Calculations on MoP₂O₇ (Pa-3, cubic) with r2SCAN+U (remark: the magnetic order is undecided) yield a maximum local magnetic moment of 1.14 μB.